formula; space group; system; lab value; method; calculated energy gap [eV]
β-sodium borohydride; P4_2/nmc, No. 137; -; -; revPBE; 6.46
ceria (CeO2); -; on the r2SCAN structure; band gap 3.2 eV (bulk); PBEsol-1/2; 2.64
γ-copper(I) bromide; -; on the r2SCAN structure; band gap 3.08 eV; DD-r2SCANH with spin-orbit coupling; 2.63
K1 S4 Si1 Yb1; P2_1, No. 4; -; K1 S4 Si1 Yb1 (monoclinic): band gap 2.34 eV (single crystal); SCAN; 0.22